At the HSE06+D3 level, a 2D sheet of SrMgBiI in R-3m, No. 166 (1-layer slab) shows a calculated band gap Eg of 1.91 eV.
According to r2SCAN, MnRh2Ga in Fm-3m has a calculated band gap Eg of 0.00 eV.
According to HSE06, Heusler MnRh2Al has a calculated band gap Eg of 0.00 eV.
According to GW (G₀W₀@r2SCAN), BiSbSSeTe in Pm, No. 6 has a calculated band gap Eg of 0.58 eV.
At the HSE06 level, LaCd3 in P6_3/mmc, No. 194 shows a calculated band gap Eg of 0.00 eV.
According to HISS, a 2D sheet of In8TeS2Se5 in Pm, No. 6 (1-layer slab) has a calculated band gap Eg of 2.62 eV.
According to PBEsol+D3(BJ), InGeTe in R-3m, No. 166 has a calculated band gap Eg of 0.00 eV.
According to DSH, BaSr3S4 in P63/mmc has a calculated band gap Eg of 3.50 eV.
According to LDA, RbCdBiCl6 in P312, No. 149 has a calculated band gap Eg of 3.85 eV.
According to HSE06, a (101)-cut slab of Ta4FeRh (thickness ≈ 8 Å, Ru substituted for the outermost Fe) has a calculated band gap Eg of 0.00 eV.
According to LDA, a (11-20)-oriented surface of Ni2AuInSb in P3m1, No. 156 (thickness t = 6.3 Å) has a calculated band gap Eg of 0.00 eV.
According to PBEsol, a (110)-oriented surface of Hf2Mo2C3 in C2/m, No. 12 (thickness t = 9.0 Å) has a calculated band gap Eg of 0.00 eV.
According to HSE06, LaGaSe2 in Cmcm, No. 63 has a calculated band gap Eg of 0.00 eV.
At the BLYP level, CsRbNa2SeS in Imm2 shows a calculated band gap Eg of 2.25 eV.
According to HSE12, a (10-10)-oriented surface of RhCu5 in R32, No. 155 (thickness t = 7.6 Å) has a calculated band gap Eg of 0.00 eV.
At the SCAN+rVV10 level, a (11-20)-oriented surface of Li2MgZnN2 in R3m, No. 160 (thickness t = 5.2 Å) shows a calculated band gap Eg of 1.05 eV.
According to HISS+SOC, a (11-20) film of MgIr2Zn6 (about 7 Å thick ({10-10} on the underlying hexagonal axes), with In for the outermost Zn) has a calculated band gap Eg of 0.00 eV.
According to PBEsol, the (100) surface of Pt2Cu in Cmcm (3.8 Å film) has a calculated band gap Eg of 0.00 eV.
According to r2SCAN, TiSe (titanium(II) selenide) in Pnma, No. 62 has a calculated band gap Eg of 0.00 eV.
At the HSE06+D3 level, a sheet of 16H polytype of CdI2 in P63mc (2 layers) shows a calculated band gap Eg of 3.41 eV. As measured, bulk CdI2 (phase not stated) has a band gap of 3.48 eV.
At the r2SCAN level, a (100)-oriented surface of Cs4RuO4 in I4/m, No. 87 (thickness t = 4.3 Å) (remark: not the ground state) shows a calculated band gap Eg of 0.69 eV.
At the r2SCAN+SOC level, a (100)-oriented surface of RuRh4Pt4 in I4/mmm, No. 139 (thickness t = 16.3 Å) shows a calculated band gap Eg of 0.00 eV.
At the HSE06 level, the (11-20) surface of LaNiSi2 in R-3m (5.9 Å film) shows a calculated band gap Eg of 0.00 eV.
According to HSE06+D3, HfZrTiS3Se3 in Cm, No. 8 has a calculated band gap Eg of 0.90 eV.